| Compound | System | Method | Remark | net areal density of Ni atoms added per cycle at 200 °C [atoms/nm²] | net areal density of Si atoms added per cycle at 200 °C [atoms/nm²] |
|---|---|---|---|---|---|
| Ni2Si thermal ALD recipe (first pulse: NiCl2, second pulse: Si2H6, substrate: Ni-terminated δ-Ni2Si(100), axis convention: b < a < c) | doses: 10 Pa for 2 s then 100 Pa for 10 s, with 5 s purges | a mean-field microkinetic model on rev-vdW-DF2 (worse than guessing on published processes) | this model missed its lab check; growth from the precursor alone may be false; some by-products' volatility is assumed; saturation is unsure, as dense layers rebuild the surface; by-products leave only because the model's crowding weakens their binding; unlimited, CVD-like growth from an endless supply of gas, off the film's composition, with solid NiCl2 favoured; the amount may depend on the film's assumed reach; growth may be false, as a reactant would probably just condense | 32 | 64 |
| thermal ALD recipe for NiSi with NiCl2(TMEDA) first, SiH4 second and H2 third on (111)-oriented, Ni/Si-terminated NiSi | doses: 10 Pa for 2 s then 100 Pa for 10 s then 100 Pa for 10 s, with 5 s purges, tmeda: tetramethylethylenediamine | a mean-field microkinetic model on r²SCAN+rVV10//rev-vdW-DF2 (worse than guessing on published processes) | this model missed its lab check; growth from the precursor alone may be false; the model has no sink for the precursor's carbon, so any that stays limits growth; some by-products' volatility is assumed; the precursor may be bound too weakly, as this method favours another spin; self-limited growth, off the film's composition | 0.42 | 0.21 |